Cs4AuCuAs2 (C2/m), at 2 GPa / DFT (PBEsol) / volume per atom 31.1 Å^3/atom
PdSe2I6 (P-1), at 4 GPa / vdW-DF3-opt1 / volume per atom 29.8 Å^3/atom